alpha-pentatantalum trisilicide (I4/mcm, No. 140)
functional: r2SCAN
dν/dP of the highest-wavenumber mode: 3.1 cm-1/GPa
mode Grüneisen parameter γ of the highest optical phonon: 1.47
minimum Grüneisen coefficient of vibrational modes with wavenumbers of at least 50 cm-1: 1.2
B$_0$: 230 GPa

BaSnSi3O9 (P-6c2, hexagonal)
functional: r2SCAN
dν/dP of the highest-wavenumber mode: 7.3 cm-1/GPa
mode Grüneisen parameter γ of the highest optical phonon: 0.78
minimum Grüneisen coefficient of vibrational modes with wavenumbers of at least 50 cm-1: -1.8
B$_0$: 119 GPa

Pt$_2$Ge$_3$ (Pnma, No. 62)
functional: r2SCAN
dν/dP of the highest-wavenumber mode: 3.6 cm-1/GPa
mode Grüneisen parameter γ of the highest optical phonon: 1.83
minimum Grüneisen coefficient of vibrational modes with wavenumbers of at least 50 cm-1: 1.1
B$_0$: 130 GPa

Nb$_2$B$_3$ (Cmcm, No. 63)
functional: r2SCAN
dν/dP of the highest-wavenumber mode: 4.0 cm-1/GPa
mode Grüneisen parameter γ of the highest optical phonon: 1.46
minimum Grüneisen coefficient of vibrational modes with wavenumbers of at least 50 cm-1: 1.15
B$_0$: 286 GPa

Ba$_2$LaSbO$_6$ (R$\bar{3}$, No. 148)
functional: r2SCAN
dν/dP of the highest-wavenumber mode: 7.2 cm-1/GPa
mode Grüneisen parameter γ of the highest optical phonon: 1.28
minimum Grüneisen coefficient of vibrational modes with wavenumbers of at least 50 cm-1: 0.34
B$_0$: 128 GPa

B2 TiTc
functional: r2SCAN
dν/dP of the highest-wavenumber mode: 2.1 cm-1/GPa
mode Grüneisen parameter γ of the highest optical phonon: 1.64
minimum Grüneisen coefficient of vibrational modes with wavenumbers of at least 50 cm-1: 1.64
B$_0$: 215 GPa

CaCrF$_5$ (C2/c, No. 15)
functional: r²SCAN+U
dν/dP of the highest-wavenumber mode: 9.5 cm-1/GPa
mode Grüneisen parameter γ of the highest optical phonon: 1.22
minimum Grüneisen coefficient of vibrational modes with wavenumbers of at least 50 cm-1: -14.7
B$_0$: 81 GPa

antiperovskite Ti$_3$AlN
functional: r2SCAN
remark: In frozen waves, with the same functional and other k-points, the mode nearest to the one at 118 cm⁻¹ lies at 137, so that frequency is doubtful
dν/dP of the highest-wavenumber mode: 6.9 cm-1/GPa
mode Grüneisen parameter γ of the highest optical phonon: 1.86
minimum Grüneisen coefficient of vibrational modes with wavenumbers of at least 50 cm-1: 1.17
B$_0$: 173 GPa